Within HSE06 (with PBE's spin-orbit coupling added), α-PbF2 (gap: HSE06, wavelength: 589, thickness: 500) is found to have a calculated direct–fundamental bandgap difference ΔEg with spin-orbit coupling (SOC) of 0.26 eV.
IrTe6Cl3 (R-3c) (gap: HSE06, wavelength: 589, thickness: 500) was studied in HSE06 (with PBE's spin-orbit coupling added), where its calculated direct–fundamental bandgap difference ΔEg with spin-orbit coupling (SOC) equals 0.22 eV.
Cs2UO4 (I4/mmm, no. 139) (gap: HSE06, wavelength: 589, thickness: 500) was studied in HSE06 (with PBE's spin-orbit coupling added), where its calculated direct–fundamental bandgap difference ΔEg with spin-orbit coupling (SOC) equals 0.27 eV.
Within HSE06 (with PBE's spin-orbit coupling added), NaLuO2 (I41/amd) (gap: HSE06, wavelength: 589, thickness: 500) is found to have a calculated direct–fundamental bandgap difference ΔEg with spin-orbit coupling (SOC) of 0.00 eV.